- scandium cadmium indium oxide (ScCdInO4) [No. 160], (11-20) slab, slab thickness = 8.5 Å: PBE0+D3(BJ)-ATM ionization potential 6.68 eV
- quartz (silicon(IV) oxide) [No. 152]: DFT (PBE) density 2.487 g/cm3, mean nearest-neighbour (NN) spacing 1.626 Å, a 5.021 Å, unit cell dimension c 5.510 Å, mean interatomic distance between silicon and its 4 nearest neighbouring atoms 1.628 Å; vs observed: density 2.65 g/cm³ (α-quartz (low quartz)), a = 4.9, c = 5.397 Å (α-quartz, single crystal)
- NaNCO [No. 160]: DFT (PBEsol) calculated band gap Eg 4.46 eV
- AlN [F-43m], (110) surface, 15.5 Å film: MACE-MPA-0 (machine-learned potential) surface formation energy 2.18 J/m²
- CaCl2-type titanium(IV) oxide [No. 58], Bi at the Ti position, biaxial ε∥ = -1.2% on (100), doping level 1/8: GFN1-xTB (tight binding) calculated largest energy gap near the Fermi level 0.430 eV, calculated gap between the highest occupied and lowest unoccupied levels 0.000 eV; vs observed: undoped TiO2 (phase not stated): band gap 3.0 eV (bulk)
- GaBAl6N8 [Pm]: optB88-vdW (remark: doubtful: it includes the strain energy of another functional's geometry) ΔEf -1.40 eV/atom
- VWSe2Te2 [No. 187], I at the Te position, substitution level 1/8: MACE-MPA-0 (machine-learned potential) (remark: doubtful: it includes the strain energy of another functional's geometry) substitutional energy 0.09 eV
- calcium indium phosphide (CaIn2P2) [No. 194], (11-20) slab, slab thickness = 8.0 Å: DFT (PBEsol) ionization potential 3.95 eV
- Al [I4/mmm]: r2SCAN meta-GGA mean density of states in a window of roughly ±0.4 eV centred on EF 0.365 states/eV per atom
- Ga2NAs [No. 26]: DFT (PBEsol) V/N 16.3 Å^3/atom
- Mg4AlInB12 [Immm]: DFT (PBEsol) calculated band gap Eg 0.00 eV
- MoWGeSi3 [No. 38]: r2SCAN meta-GGA mean density of states in a window of roughly ±0.4 eV centred on EF 0.114 states/eV per atom